First-principles data

1. hexagonal Ca2GaGe3 (No. 194): r2SCAN crystallographic density D_x 4.48 g/cc, E_compound − E_competing phases 77 meV atom⁻¹, atomisation energy per atom 3.62 eV per atom, N(E_F) 0.29 per eV per atom